PBEsol run on Ge2Bi2Te5 (space group Cm), -1% biaxial strain in the (010) plane finished: a = 13.41 Å, b = 6.103 Å, unit-cell edge length c = 9.470 Å, volumetric mass density = 7.215 g/cm^3, average nearest-neighbour interatomic distance = 2.872 Å, minimum distance from Te to its nearest neighbors = 2.747 Å; vs observed: unstrained Ge2Bi2Te5 (trigonal, P-3m1): density = 7.28 g/cm³ (87 K, from X-ray cell)
PW91 run on Y3Sc5N8 (space group Cmm2) (remark: doubtful: it includes the strain energy of another functional's geometry) finished: formation energy per atom = -2.07 eV/atom